Q: What does HSE06 give for the Vac(V)^0 defect (next to 12 V and 2 Zn) in tetragonal V8Zn (I4/mmm, tetragonal) (Zn-rich limit, 27-atom supercell) (remark: doubtful: it includes the strain energy of another functional's geometry)?
A: The E_form is 2.63 eV.

Task: estimate the PET-MAD-S 1.6 (machine-learned potential) result for a neutral Ca vacancy in Ca2Pd2Cu (Immm) (30-atom cell, from the pure elements).
Answer: E_form 2.50 eV

Q: What does r2SCAN give for the V(N)^0 defect (site 2 of 5) in trigonal In5GaN5Sb (P3m1, trigonal) (36-atom cell, chemical potentials of the pure elements)?
A: The E_form is 1.85 eV.

Task: estimate the PBEsol result for the La(K)^0 defect in orthorhombic KLaTi2O6 (Imm2, orthorhombic) (40-atom cell, chemical potentials of the pure elements) (remark: doubtful).
Answer: E_form -3.67 eV

Q: What does PBEsol+D3(BJ)-ATM give for the V(Sn)^0 defect in trigonal URuSn (P31m, trigonal) (27-atom cell, chemical potentials of the pure elements) (remark: doubtful: it includes the strain energy of another functional's geometry)?
A: The E_form is 1.59 eV.

Task: estimate the AM05 result for the Sn(Si)^0 defect (next to 4 Ge) in orthorhombic SnSi7C2Ge6 (Imm2, orthorhombic) (32-atom cell, chemical potentials of the pure elements) (remark: doubtful: it includes the strain energy of another functional's geometry).
Answer: E_form 1.23 eV

Q: What does PBEsol give for a neutral Sr vacancy in SrPd2InSi (P4/nmm) (30-atom cell, from the pure elements)?
A: The E_form is 3.42 eV.

Q: What does LDA give for the V(Sr)^0 defect in tetragonal Sr2Ag4ZnAl3 (P-4m2, tetragonal) (40-atom cell, chemical potentials of the pure elements) (remark: doubtful: it includes the strain energy of another functional's geometry)?
A: The E_form is 3.80 eV.

Q: What does r2SCAN+D3(BJ) give for the Se(Te)^0 defect (site 1 of 4) in monoclinic HfZrSe2Te2 (Pm, monoclinic) (24-atom cell, chemical potentials of the pure elements)?
A: The E_form is -0.77 eV.

Q: What does rVV10 give for the W(Se)^0 defect (site 1 of 4) in orthorhombic TaW3Se8 (Imm2, orthorhombic) (24-atom cell, chemical potentials of the pure elements)?
A: The E_form is 4.42 eV.

Q: What does PBEsol give for a neutral Al vacancy (site 3 of 3) in GaAl5As6 (Pmm2) (24-atom cell, from the pure elements) (remark: doubtful)?
A: The E_form is 3.77 eV.

Q: What does OFR2 give for the Li(Nb)^0 defect in trigonal LiBa3Nb2O9 (P-3m1, trigonal) (30-atom cell, chemical potentials of the pure elements) (remark: doubtful: it includes the strain energy of another functional's geometry)?
A: The E_form is 12.26 eV.

Q: What does r2SCAN+SOC give for the V(Sb)^0 defect (site 1 of 2) in monoclinic Sc4Sb2PS (P2/m, monoclinic) (32-atom cell, chemical potentials of the pure elements) (remark: doubtful: it includes the strain energy of another functional's geometry)?
A: The E_form is 2.69 eV.

Q: What does HSE06 give for the Rh(i)^0 defect in tetragonal RhIn5 (I4/mcm, tetragonal) (In-rich limit, 24-atom supercell) (remark: doubtful: it includes the strain energy of another functional's geometry)?
A: The E_form is 0.43 eV.

Task: estimate the r2SCAN+D3(BJ) result for the H(i)^0 defect in orthorhombic TaPtTe5 (Cmcm, orthorhombic) (42-atom cell, chemical potentials of the pure elements).
Answer: E_form 0.84 eV

Q: What does optPBE-vdW give for the V(Al)^0 defect (site 3 of 3) in tetragonal Rh4PtAl5 (P4/mmm, tetragonal) (40-atom cell, chemical potentials of the pure elements) (remark: doubtful: it includes the strain energy of another functional's geometry)?
A: The E_form is 2.12 eV.

Task: estimate the TM result for the H(i)^0 defect in tetragonal YInAl2N4 (I-4, tetragonal) (40-atom cell, chemical potentials of the pure elements) (remark: doubtful: it includes the strain energy of another functional's geometry).
Answer: E_form 1.21 eV

Q: What does rev-vdW-DF2 give for the V(O)^0 defect (site 2 of 4) in tetragonal Lu2Si2O7 (P4_12_12, tetragonal) (44-atom cell, chemical potentials of the pure elements) (remark: doubtful: it includes the strain energy of another functional's geometry)?
A: The E_form is 6.32 eV.

Q: What does PBEsol give for a neutral Sb vacancy (site 2 of 2) in CsKMg2Sb2 (P4mm) (24-atom cell, from the pure elements)?
A: The E_form is 3.06 eV.

Task: estimate the r2SCAN+rVV10 result for the Ni(Si)^0 defect in tetragonal CaCoNiSi2 (I-4m2, tetragonal) (25-atom cell, chemical potentials of the pure elements).
Answer: E_form 1.84 eV

Task: estimate the HSE06 result for the V(N)^0 defect (next to 3 Ge and 1 Zr) in orthorhombic Zr3Ge3N8 (Imm2, orthorhombic) (28-atom cell, chemical potentials of the pure elements) (remark: doubtful: it includes the strain energy of another functional's geometry).
Answer: E_form 1.68 eV

Q: What does PBEsol give for the V(Cu)^0 defect in tetragonal CaY2Cu (P4/mmm, tetragonal) (32-atom cell, chemical potentials of the pure elements)?
A: The E_form is 1.16 eV.

Task: estimate the MACE-MPA-0 (machine-learned potential) result for the V(Sb)^0 defect in tetragonal Al7As5Sb2 (I-4m2, tetragonal) (28-atom cell, chemical potentials of the pure elements).
Answer: E_form 2.77 eV

Q: What does LDA give for the V(Ga)^0 defect (5-fold site) in tetragonal SrRhGa3 (I4mm, tetragonal) (25-atom cell, chemical potentials of the pure elements) (remark: doubtful: it includes the strain energy of another functional's geometry)?
A: The E_form is 1.70 eV.